* ZnNiY2 (Fm-3m, #225), Co_Ni, sublattice concentration 1/8: r2SCAN a 6.923 angstrom, mean dopant–neighbour distance over the 8 closest atoms 2.980 angstrom, ΔV_atom/V_atom -0.250 %
* TiNb2Ge6 (C222), Sn substituting for Ge (next to 5 Ge, 2 Nb and 3 Ti), 1 in 24: r2SCAN a 4.970 angstrom, unit-cell parameter b 8.637 angstrom, lattice constant c 6.803 angstrom, mean dopant–neighbour distance over the 10 closest atoms 2.854 angstrom, ΔV_atom/V_atom 1.258 %
* ScCoCuIn (F-43m): PBEsol a 6.229 angstrom
* Cr3TlSe5 (P-1, #2), Mn_Cr (site 3 of 4), sublattice concentration 1/12: PBEsol a 3.626 angstrom, unit-cell parameter b 10.09 angstrom, lattice constant c 11.21 angstrom, mean dopant–neighbour distance over the 6 closest atoms 2.527 angstrom, ΔV_atom/V_atom 0.075 %
* Ni4SrO8 (R-3m, #166): PBEsol a 5.656 angstrom, lattice constant c 17.57 angstrom
* Rh2Ca2SiGeN2 (P21/m, #11): r2SCAN a 7.785 angstrom, unit-cell parameter b 3.893 angstrom, lattice constant c 8.482 angstrom, crystal density 5.357 g/cc, mean distance to the closest neighbouring atom 2.032 angstrom, angle β between the conventional lattice vectors a and c 90.05 °
* FePS (P21/c, #14), Si_P, doped with 6.25% silicon: r2SCAN a 5.507 angstrom, unit-cell parameter b 5.496 angstrom, lattice constant c 5.548 angstrom, mean dopant–neighbour distance over the 4 closest atoms 2.310 angstrom, ΔV_atom/V_atom 0.258 %
* Fe13Ge3 (Pm-3m): r2SCAN a 5.764 angstrom [observed: a = 5.763 Å]
* CdK2Cs2P2 (R-3m, #166): HSE06 a 5.858 angstrom, lattice constant c 29.29 angstrom, crystal density 2.967 g/cc, mean distance to the closest neighbouring atom 3.057 angstrom, closest atom–atom distance 2.399 angstrom
* Ga2TiZr2 (C2/m, #12), Mo_Ti, sublattice concentration 1/7: r2SCAN a 6.978 angstrom, unit-cell parameter b 8.378 angstrom, lattice constant c 3.881 angstrom, mean dopant–neighbour distance over the 4 closest atoms 2.564 angstrom, ΔV_atom/V_atom -0.580 %
* Co3Ir3WNb (Amm2, #38), Rh_Ir (site 1 of 2), sublattice concentration 1/12: r2SCAN a 4.310 angstrom, unit-cell parameter b 5.407 angstrom, lattice constant c 9.213 angstrom, mean dopant–neighbour distance over the 12 closest atoms 2.671 angstrom, ΔV_atom/V_atom -0.143 %
* CrZn4 (I4/m): r2SCAN a 6.011 angstrom, lattice constant c 3.971 angstrom, crystal density 7.256 g/cc, mean distance to the closest neighbouring atom 2.662 angstrom, closest atom–atom distance 2.646 angstrom